crystal & space group & theory & remark & formation energy [eV per atom] & experimental value \\
\hline
C$_{4}$GePb$_{2}$Si$_{2}$Sn & P1 & HSE & - & 0.72 & - \\
niobium oxydibromide & C2 & GGA-PBEsol & doubtful: it includes the strain energy of another functional's geometry & -1.71 & - \\
Bi$_{2}$PSbY$_{4}$ & P2/m & r²SCAN+D3(BJ) & - & -1.37 & - \\
gallium sesquioxide & R3m & r²SCAN & - & -2.00 & Ga2O3 (C2/m): formation enthalpy -1080 kJ/mol (298 K) \\
ordered Hg$_{0.5}$Zn$_{0.5}$Se & Pmc2$_{1}$ & DFT-LDA & doubtful: it includes the strain energy of another functional's geometry & -0.39 & - \\
BaSr2CaTe4 & P2/m & PET-MAD-S 1.6+D3(BJ) (machine-learned potential) & - & -2.06 & - \\
W5TiAl2 & P-4m2 & WC & doubtful: it includes the strain energy of another functional's geometry & -0.15 & - \\
BO$_{4}$V & I4$_{1}$/amd & GGA-PBEsol & - & -2.26 & - \\
CuPt-ordered In$_{0.5}$Ga$_{0.5}$P & - & GGA-PBEsol & - & -0.27 & - \\
AgZnZr & P4/nmm & HSE & - & -0.12 & - \\
Bi$_{2}$K$_{4}$Zn & R$\bar{3}$m & PET-OMAD-S (machine-learned potential) & - & -0.35 & - \\
In$_{2}$Ni$_{3}$Sn & R32 & HSE & - & -0.14 & - \\
Co$_{2}$NiSn$_{2}$ & P3m1 & GGA-PBEsol & - & -0.07 & - \\
Cr2Ni3Pt3 & Fmmm & MACE-MPA-0 (machine-learned potential) & - & -0.17 & - \\
Lu$_{3}$S$_{8}$Y & P1 & PET-OMat-S (machine-learned potential) & - & -1.70 & - \\
LiSe$_{2}$Ta & P$\bar{6}$m2 & optB88-vdW & - & -0.97 & - \\